crystal	symmetry	system	method	result
orthorhombic GeSi5(100) surface	Imm2	film thickness: 7.8 Å, termination: H	PET-MAD-S 1.6 (machine-learned potential)	E_surf with the bulk solid and H2 molecules as reference states 0.268 J/m2
MgCdTe2	P3m1	(11-20) surface, 4.6 Å film	DFT (LDA)	computed minimum direct energy gap 2.692 eV